{"formula": "[Hg(C2H7NO)(OH)]+ in water", "case": "T-shaped, singlet, ligand bound by 1 alcohol OH and 1 amine N, protonated at coordinated alcohol O; ligand, in any protonation state: ethanolamine", "xc": "B3LYP-D4/C-PCM with 12 explicit outer waters", "mean bond length from Hg to the ligand's amine N [Å]": 2.096, "mean bond length from Hg to the ligand's alcohol OH [Å]": 2.742, "mean bond length from Hg to hydroxide [Å]": 2.022, "number of hydrogen bonds donated to the outer waters": 3, "number of hydrogen bonds accepted from the outer waters": 3}